Compound & Space group & Case & Method & Mean free path above which phonons carry half of the heat at 300 K (Boltzmann transport, machine-learned potential) [nm] \\
\hline
BaSrTe$_4$ & I422 & temperature: 300 & Boltzmann equation in PET-MAD (on a structure that the potential relaxed and DFT didn't) & 15.2 \\
AcI$_3$ & P6$_3$/m & temperature: 300 & Boltzmann equation in PET-OMat (on a structure that the potential relaxed and DFT didn't) & 8.2 \\
LiAsTeS & P2$_1$/m & temperature: 300 & Boltzmann equation in PET-MAD (on a structure that the potential relaxed and DFT didn't) & 15.2 \\